Simulation summary

Calculations on half-Heusler LuPdBi with r2SCAN meta-GGA yield a reaction energy for loss of lutetium as a solid of 2.28 eV per atom.